Calculated properties

According to HSE06, LaLuSc2Al4O12 [C2/m] (remark: doubtful: it includes the strain energy of another functional's geometry) has an enthalpy of mixing ΔH_mix from the P-3m1 end members LaScAl2O6 and LuScAl2O6 of -6.920 meV/atom.